DFT results

Formula & System & Method & Remark & Result \\
\hline
cleavage of the Sc–N bond by aqueous HF$_2$⁻ in the ScCl$_2$(H$_2$O)-NHSc(OH)$_2$(H$_2$O) cluster model of ScN & plus 3 explicit H2O, etchant conc. 1 M, route beginning with attachment of the incoming group to the metal & ωB97M-V/SMD//B3LYP-D4 & this method missed its lab check; rough, as its top isn't a saddle; the metal has fewer neighbors than in many solids, so may react far more easily than its film; the metal may hold too few waters; ωB97M-V's barriers on metals are below measured ones; forms with a further bridge, which can be much lower, were left out & Gibbs free energy of activation ΔG‡ at 25 °C for the greatest climb from the reactants or any previously reached minimum 60.9 kJ/mol; log₁₀(k$_{TST}$/s⁻¹) per bond (25 °C, [etchant] = 1 M) 2.1 \\
zinc-blende GeSi & point defect Au$_{\mathrm{Ge}}$, ordered host, 1×10²⁰ defects per cm³ in charge state +1, excluding free-carrier scattering & r2SCAN + T-matrix and Boltzmann transport & this method missed its lab check on dopants that give free carriers; rough, as its electronic state depends on the k-points; the real, disordered material conducts heat much less well & relative reduction in κ$_{ph}$ (300 K) 84 %; excess thermal resistivity at room temperature 42 m K/kW \\